- amorphous InGaZnO4, Ga atom (bonded to 4 O; 2.48 Å from the defect) at interstitial H (charge -1; as a hydroxyl; nearest metals Zn at 2.4 Å, Ga at 2.5 Å, Ga at 2.5 Å, In at 2.7 Å and Zn at 3.2 Å): DFT-r2SCAN (remark: such values missed their lab check; a learned potential made the glass; metals trap two of the electrons, and in HSE06 such forms are almost never as stable as charge +1; includes a lasting rearrangement of the glass) C_Q (e²qQ/h) of ⁷¹Ga 26.2 MHz, η (EFG) 0.32
- amorphous Ga₂O₃, Ga atom (bonded to 5 O at 1.83 to 2.05 Å), defect-free quenched configuration #4: DFT-r2SCAN (remark: such values missed their lab check; a learned potential made the glass) C_Q (e²qQ/h) of ⁷¹Ga 9.7 MHz, η (EFG) 0.52